non-crystalline InGaZnO4 with 6.9 surface OH groups per square nanometer, reaction O-H* + Ru(tmm)(CO)3 → O-Ru(CO)3(tmm·H)* (Ru(tmm)(CO)3 = tricarbonyl(trimethylenemethane)ruthenium) at a full inhibitor layer of butanethiol (bound by BuSH + OH* → C4H9S* + H2O; 5.2 per nm²), less one molecule per cell,, in-plane cell area 1.16 nm², pressure of the gas 10 Pa
functional: transition-state theory on rev-vdW-DF2//r2SCAN+rVV10
remark: not checked against measurements; a higher saddle may lie on the way; from a constrained structure, not a true saddle; one patch of a glass that a learned potential made; the slab has a lower form; with estimated vibrations
lg(k/s⁻¹) for the reaction starting from the adsorbed state, 250 °C: -16.8

α-quartz SiO2 (P3221), Ga on Si's site next to interstitial H, charge -1, spin 1/2, about C1 symmetry, nucleus: O with 1 Si at 1.58 Å and 1 Ga at 1.84 Å, 1.84 Å from the atom with the most spin
functional: HSE06 hybrid DFT
remark: this charge is never the stable one
spin-up minus spin-down p occupation in the atom's PAW sphere: 0.060 electrons